{"compound": "tetragonal V4MnRu5", "space_group": "P4/mmm", "method": "r2SCAN meta-GGA", "logarithmic volume derivative of the magnetic moment": 1.91, "bulk modulus under hydrostatic loading [GPa]": 231}
{"compound": "monoclinic Mo2Co3Rh3", "space_group": "Pm", "method": "r2SCAN meta-GGA", "logarithmic volume derivative of the magnetic moment": 1.82, "bulk modulus under hydrostatic loading [GPa]": 248}
{"compound": "rhombohedral FeCo4Ga3", "space_group": "R-3m", "method": "r2SCAN meta-GGA", "logarithmic volume derivative of the magnetic moment": 1.10, "bulk modulus under hydrostatic loading [GPa]": 179}
{"compound": "MnV2Te4", "space_group": "C2/m", "method": "r2SCAN meta-GGA", "logarithmic volume derivative of the magnetic moment": 0.28, "bulk modulus under hydrostatic loading [GPa]": 52.4}
{"compound": "orthorhombic CaMnOSe", "space_group": "Cmc2_1", "method": "r2SCAN meta-GGA", "logarithmic volume derivative of the magnetic moment": 0.16, "bulk modulus under hydrostatic loading [GPa]": 64.9}
{"compound": "orthorhombic TiNi5", "space_group": "Cmmm", "method": "r2SCAN meta-GGA", "logarithmic volume derivative of the magnetic moment": 3.65, "bulk modulus under hydrostatic loading [GPa]": 209}
{"compound": "trigonal Fe7ZnAl4", "space_group": "P-3m1", "method": "r2SCAN meta-GGA", "logarithmic volume derivative of the magnetic moment": 0.89, "bulk modulus under hydrostatic loading [GPa]": 133}
{"compound": "tetragonal YScAs", "space_group": "P4/nmm", "method": "r2SCAN meta-GGA", "logarithmic volume derivative of the magnetic moment": 4.82, "bulk modulus under hydrostatic loading [GPa]": 82.4}
{"compound": "hexagonal Co5Si3", "space_group": "P6_3/mcm", "method": "r2SCAN meta-GGA", "logarithmic volume derivative of the magnetic moment": 0.92, "bulk modulus under hydrostatic loading [GPa]": 198}
{"compound": "ScMg4In5", "space_group": "P4/mmm", "method": "r2SCAN meta-GGA", "logarithmic volume derivative of the magnetic moment": -0.17, "bulk modulus under hydrostatic loading [GPa]": 51.0}
{"compound": "cubic Ru2MnGe", "space_group": "Fm-3m", "method": "r2SCAN meta-GGA", "logarithmic volume derivative of the magnetic moment": 0.76, "bulk modulus under hydrostatic loading [GPa]": 236}
{"compound": "orthorhombic MnFeB", "space_group": "Pnma", "method": "r2SCAN meta-GGA", "logarithmic volume derivative of the magnetic moment": 0.83, "bulk modulus under hydrostatic loading [GPa]": 217}